Crystal  Symmetry  System  Method  Remark  Result  experimental value
Mg6TeSe5  C2/m  -  r²SCAN  -  E_f -1.36 eV/atom  -
Ta₂Nb₄CN₅  C2/m  neutral C-on-N antisite defect (next to 5 Nb and 1 Ta), vs. pure elements, 36 atoms/cell  r2SCAN+SOC  doubtful: it includes the strain energy of another functional's geometry  formation enthalpy 1.29 eV  -
zirconium nickel silicide (ZrNi₆Si₄)  P6̄m2  -  HSE  -  elastic modulus C44 110.4 GPa; Poisson's ratio from the Hill-averaged bulk and shear moduli 0.306  -
WSeTe  C2/m  sheet, 1 layer  vdW-DF  -  work function φ 4.77 eV  -
lanthanum iridium gallium germanide (LaIr₂GaGe)  P4/nmm  -  HSE  -  DOS near EF (about ±0.2 eV) 0.475 states/eV per atom  -
θ-CuGa2  P4/mmm  (001) surface, 11.5 Å film  v2-sregTM  -  DOS near EF (about ±0.2 eV) 0.404 states/eV per atom  -
lanthanum iodide (La₂I₅)  P2₁/m  (001) slab, thickness t = 14.7 Å  r²SCAN  -  specific surface energy 0.09 J/m2  -
Cu₂ZnHg₃B₂Se₈  C2  -  BEEF-vdW  doubtful: it includes the strain energy of another functional's geometry  E_f -0.14 eV/atom  -
barium silver nitride (Ba₆AgN)  R3̄  -  HSE  -  DOS near EF (about ±0.4 eV) 0.883 states/eV per atom  -
FePt  C2/m  (100) surface, 4.3 Å film  vdW-DF2  doubtful: it includes the strain energy of another functional's geometry  specific surface energy 1.32 J/m2  -
chromium indium aluminum carbide (Cr₄InAlC₂)  P6̄m2  -  DFT-LDA  -  DOS near EF (about ±0.2 eV) 0.895 states/eV per atom  -
EuGa₂Al₂ intermetallic  I4/mmm  (100) slab, thickness t = 8.4 Å  GGA-PBEsol  -  degree of spin polarisation around EF 54.51 %; maximum local spin moment 6.884 μ_B  -
francium silver sulfide (FrAg₃S₂)  P3̄m1  neutral S vacancy, vs. pure elements, 36 atoms/cell  BEEF-vdW  doubtful: it includes the strain energy of another functional's geometry  formation enthalpy 1.96 eV  -
Sc₃SiSe₂(010) slab  C2/c  thickness t = 11.4 Å  r²SCAN  -  specific surface energy 1.57 J/m2  -
HfZrVS6  P312  -  HISS  doubtful: the cells may be in different spin or electronic states, so their differences needn't come from the stated change  maximum local spin moment 1.732 μ_B  -
InAlPSb  Pmm2  neutral Sb-on-P antisite defect (site 2 of 3), periodic cell with 24 atoms  HSE  -  calculated largest spacing between adjacent energy levels near the Fermi level 1.079 eV; calculated highest occupied to lowest unoccupied eigenvalue gap 1.079 eV  -
Zr₂AsN(110) slab  P4/mmm  thickness t = 7.6 Å  r²SCAN  -  specific surface energy 0.03 J/m2  -
BaAsF(001) slab  Cmcm  thickness t = 6.5 Å  DFT-LDA  doubtful: it includes the strain energy of another functional's geometry  specific surface energy 0.65 J/m2  -
α-Zn₃P₂  P4₂/nmc  Cd incorporated on the Zn sublattice (site 2 of 3), 1 in every 24 substituted  HSE  -  calculated largest spacing between adjacent energy levels near the Fermi level 1.142 eV; calculated highest occupied to lowest unoccupied eigenvalue gap 1.142 eV  undoped Zn3P2 (P42/nmc): band gap 1.5 eV (300 K, direct)
bismuth indium selenide (BiInSe₃)  Pnma  (100) slab, thickness t = 14.7 Å  PBEsol+D3(BJ)  doubtful: it includes the strain energy of another functional's geometry  specific surface energy 0.88 J/m2  -
HfNiAl  P-62m  neutral Ni vacancy (6-fold site), 27-atom cell, from the pure elements  r²SCAN  -  formation enthalpy 1.71 eV  -
Rh₆NiAl₅ intermetallic  Cmmm  Sn incorporated on the Al sublattice (site 1 of 3), 1 in every 15 substituted  GGA-PBEsol  -  DOS near EF (about ±0.4 eV) 0.560 states/eV per atom; degree of spin polarisation around EF -20.73 %; net spin magnetisation per cell 1.83 μ_B; maximum local spin moment 0.404 μ_B  -
TlSe-type KInS₂(101) slab  -  thickness t = 12.6 Å  PBEsol+D3  -  calculated direct gap Eg,dir 2.103 eV  -
strontium iridium arsenide (SrIr₂As₂)  I4/mmm  (100) slab, thickness t = 4.0 Å  HSE  -  DOS near EF (about ±0.2 eV) 0.738 states/eV per atom  -
YCuSi  P63/mmc  (11-20) surface, 6.1 Å film  r2SCAN+D3(BJ)-ATM  -  calculated VBM–CBM gap 0.00 eV  -
Co₂AgAl₄ intermetallic  R3̄m  -  r²SCAN  -  net spin moment 0.25 μ_B/atom  -
Zn₃Se₂Te  Cc  -  Stillinger-Weber (force field)  -  Hill-averaged shear modulus GH 33.04 GPa; modulus of elasticity (Hill average) 86.27 GPa; Poisson's ratio from the Hill-averaged bulk and shear moduli 0.305; polycrystalline P-wave velocity 4.679 km s⁻¹; vt (polycrystal) 2.476 km s⁻¹; Debye temperature ΘD from the average sound velocity 282.8 K  -
chromium cobalt phosphide (CrCoP)  Pnma  Te incorporated on the P sublattice, 1 in every 8 substituted  MACE-MPA-0 (machine-learned potential)  -  substitutional energy 3.00 eV  -
TiW₃ intermetallic  Fm3̄m  (110) slab, thickness t = 6.7 Å  GGA-PBEsol  -  work function φ 4.83 eV  -
aluminum tungsten oxide (Al₂WO₆)  P3̄1m  (112̄0) slab, thickness t = 7.2 Å  HSE  -  average nearest-neighbor distance 1.804 Å; film thickness (nucleus to nucleus) 6.796 Å; minimum atomic pair distance r_min 1.716 Å  -
InAl₃PAs₃(112̄0) slab  R3m  thickness t = 10.1 Å  GGA-PBEsol  -  calculated direct gap Eg,dir 1.170 eV  -
NbNi4Al5  P4/mmm  -  GGA-PBEsol  without LO-TO splitting  top zone-centre optical mode 366 cm-1  -